* rhombohedral Ga4Ir2Mn (space group R-3m): r2SCAN mean atomic volume 15 Å3/atom
* Rb2S5 (space group P212121): r2SCAN bulk modulus B0 12 GPa
* tetragonal NiHfY (space group P4/nmm): r2SCAN bulk modulus B0 91 GPa
* tetragonal Al2MgSiN4 (space group I-42m): r2SCANh formation energy -1.5 eV per atom
* tetragonal TaGaSr2O6 (space group I4/m): r2SCAN magnetic moment 0.0 μ_B/atom
* orthorhombic Ni4LaSi (space group Cmmm), (221) surface plane, without spin polarization: r2SCAN E_surf 1.7 J/m²
* CaGaAs (space group Pnma), (001) surface: r2SCAN work function Φ 3.9 eV
* triclinic InPO4·H2O (space group P-1): r2SCAN+rVV10 theoretical band-gap energy 4.3 eV
* spinel Al2HgS4: r2SCAN shear modulus of elasticity 35 GPa, Young's modulus 93 GPa
* ilmenite-type ZnGeO3: AFQMC on cohesion (with the RPA's size correction) AFQMC cohesive energy 4.55 eV per atom, correlation share of E_coh 42.6 %
* tetragonal TaAcO4 (space group I4_1/a): r2SCAN bulk modulus B0 111 GPa
* rhombohedral Al4C3 (space group R-3m): HSE06 theoretical direct band gap 2.90 eV
* NaAu3O4 (space group C2/m), (10-1) surface: r2SCAN E_surf 0.2 J/m²
* orthoferrite FeSmO3: HSE06 (remark: 4f moments left out) magnetic moment 0.0 μ_B/atom [measured: saturation moment per atom = 0.0082 μB (orthoferrite, in a saturating field, weak ferromagnetic moment of canted antiferromagnet)]
* mullite-type PbAlO4B, (111) surface plane: r2SCAN (remark: perhaps lowered by a distortion) E_surf 1.0 J/m²
* orthorhombic AlRhLa (space group Pnma): PBEsol+DMFT at 600 K with a fixed double counting, paramagnetic DMFT-calculated electronic gap of the paramagnet 0.0 eV, DMFT mass enhancement 1/Z 1.03, Sommerfeld coefficient γ per formula unit from DMFT 4.2 mJ/(mol K²), largest instantaneous local magnetic moment along one axis from DMFT 1.18 Bohr magnetons, largest PM-state long-lived site magnetic moment along one axis calculated with DMFT 0.00 Bohr magnetons